Simulation summary

DFT (PBEsol) gives Mg on In's site in wurtzite InN (P63mc) (charge -1) (remark: the host's gap nearly or wholly closes in this functional) a stretching force constant between Mg and N (the 4 nearest N) of 4.1 eV/Å². r2SCAN meta-GGA predicts that Re at the Σ17 (530)[001] symmetric tilt grain boundary in bcc Mo (one solute atom per 0.87 nm²) (remark: only its sign was checked against measurements) has a Rice-Wang change in the work of separation per solute atom (negative if embrittling) (solute left where the cleavage finds it) of 0.51 eV and a change in the work of separation per area (solute left where the cleavage finds it) of 0.09 J/m². r2SCAN-D4//ωB97X-D3(BJ) gives the gas-phase reaction of Ni(OH) with a free electron to produce Ni and the OH⁻ anion (remark: not checked against measurements; the double hybrid and the other functionals disagree; an electronic state is unsure) a thermochemical threshold energy at 0 K of 1.81 eV. DFT-LDA predicts that Ca₂HfO₄ in the Ruddlesden-Popper structure (stress-free, space group Pbca, the ideal Ruddlesden-Popper cell's axes a ≤ b, single domain at 0 K and fixed strain) (remark: not checked against measurements) has a permittivity between fields of ±1 MV/cm (along b) of 19.6, a polarization induced by 1 MV/cm (along b) of 1.65 μC/cm² and an energy density stored at 1 MV/cm (along b) of 0.82 J/cm³. r2SCAN-D4//ωB97X-D3(BJ) gives the gas-phase dissociative ionization e⁻ + GaBr3(OMe2) → GaBr2(OMe2) + Br⁺ + 2 e⁻ (remark: not checked against measurements) a thermochemical threshold energy at 0 K of 15.53 eV. r2SCAN meta-GGA predicts that wz-AlN with a cation-site B concentration of 8.33% (film orientation (0001), 0% biaxial strain, Al₄₄B₄N₄₈ simulation cell, one quasi-random structure) (remark: the same calculation in r2SCAN+rVV10 missed its lab check) has an electromechanical coupling kt² of 5.0 %. RPBE//rev-vdW-DF2 gives the reaction HCHO* → CH2* + O* on Al/Rh-terminated RhAl(110) (remark: not checked against measurements) a reaction energy (each species adsorbed separately) of -0.31 eV. HSE06 hybrid DFT gives O_i near the a-SiO₂/a-InGaZnO₄ interface (1.6 Å inside a-SiO₂ from interface 2, coordinated by 2 O (q = +2) or 2 Si (q = -2)) (remark: one site in one model; the defect moves or rebonds away from this site; this method missed its lab check) an isotropic O-17 hyperfine coupling of the atom with the most spin (charge state -1) of -22.0 MHz. rev-vdW-DF2 predicts that CH3I adsorbed on Ni(111) (remark: this method missed its lab check on binding energies) has a harmonic free energy of adsorption at 10 Pa (200 °C) of 0.13 eV, a harmonic free energy of adsorption at 10 Pa (300 °C) of 0.35 eV and a harmonic free energy of adsorption at 10 Pa (400 °C) of 0.56 eV. rev-vdW-DF2//r2SCAN+rVV10 gives the ligand transfer O* + MoF6 → O-MoF5* + F*, which hands F to a top Ga atom (originally bonded to 3 O) on pristine β-Ga₂O₃(010) (lateral cell area of 1.37 nm²) (remark: not checked against measurements; the surface is metastable, as it has a lower form) a reaction energy (from the separated reactants to the product) of -2.04 eV. r2SCAN + transition-state theory gives H at an interstitial site in amorphous In-Ga-Zn oxide (In:Ga:Zn = 1:3:6 at. ratio) (mean across samples) (remark: a learned potential made the glass; the activation energy is too high, to judge by measurements) a log10 of the defect's diffusivity in cm²/s (charge +1, at 100 °C) of -16.1, a log10 of the defect's diffusivity in cm²/s (charge +1, at 200 °C) of -13.0, a log10 of the defect's diffusivity in cm²/s (charge +1, at 300 °C) of -11.0 and a log10 of the defect's diffusivity in cm²/s (charge +1, at 400 °C) of -9.6. LAK predicts that Li₂CuSn (F-43m, no. 216) (at the r2SCAN equilibrium geometry) has a product ρλ of resistivity and mean free path (constant mean free path) of 11.2 ×10⁻¹⁶ Ω m².